| compound | space group | method | intraband plasma frequency [eV] | Fermi-surface rms average of v_F [×10⁵ m/s] | λ × ρ_0 [×10⁻¹⁶ Ω m²] | plasma frequency along the direction where it is lowest [eV] | largest principal plasma frequency [eV] | ρ_0λ along the best axis [×10⁻¹⁶ Ω m²] |
|---|---|---|---|---|---|---|---|---|
| V3WCr2 | P4/mmm | r2SCAN meta-GGA | 5.21 | 4.15 | 8.08 | 3.12 | 5.98 | 6.16 |